First-principles data

According to DFT-r2SCAN, a (110)-oriented surface of Pd5GaAl2 (space group Cmmm, orthorhombic) has a surface energy per unit area of 1.56 J m-2.
According to DFT-r2SCAN, a (010)-oriented surface of MgCd3Te4 (space group Amm2, orthorhombic) has a surface energy per unit area of 0.37 J m-2.
At the DFT-r2SCAN level, a (111)-oriented surface of ThOs2SiC (space group Cmcm, orthorhombic) shows a surface energy per unit area of 2.08 J m-2.
At the DFT-r2SCAN level, a (111)-oriented surface of Zr4Zn2S (space group Fd-3m, cubic) shows a surface energy per unit area of 1.36 J m-2.
At the DFT-r2SCAN level, the (011) surface of Mo2NiB2 (space group Immm) (no spin) shows a surface energy per unit area of 3.46 J m-2.
At the DFT-r2SCAN level, a (001)-oriented surface of Ba3Ta2O7 (space group I4/mmm, tetragonal) shows a surface energy per unit area of 0.44 J m-2.
According to DFT-r2SCAN, a (331)-oriented surface of Sc2PdIn (space group Fm-3m, cubic) has a surface energy per unit area of 1.14 J m-2.
At the r²SCAN+rVV10 level, the (101) surface of La2Rh3Sn5 (space group Ibam) shows a surface energy per unit area of 1.14 J m-2.
At the DFT-PBEsol level, the (210) surface of RhAs (space group Pnma) shows a surface energy per unit area of 1.06 J m-2.
At the DFT-r2SCAN level, the (101) surface of Li5GaGe2O8 (space group P21) (remark: perhaps lowered by a distortion) shows a surface energy per unit area of 1.05 J m-2.
According to DFT-r2SCAN, a (10-14)-oriented surface of Mg17Zn9NiO27 (space group R3m, rhombohedral) has a surface energy per unit area of 1.76 J m-2.
At the DFT-r2SCAN level, a (111)-oriented surface of Ti3GeO8 (space group C222, orthorhombic) shows a surface energy per unit area of 0.83 J m-2.